Simulation summary

C10H5FO3 (space group P-1); r²SCAN+rVV10; bulk modulus B$_0$ 16 GPa
Y$_6$InP$_2$Se$_3$ (space group C2/m); r²SCAN; CIELAB lightness L* 59; redness (a*) 6; b* value -1; C* 6
PuCl3 (space group P63/m); r²SCAN+U; heat of formation -2.46 eV atom⁻¹; vs experiment: formation enthalpy -230 kcal/mol (298 K)
MgCdSe$_2$ (space group Cm); HSE06; calculated VBM–CBM gap 2.48 eV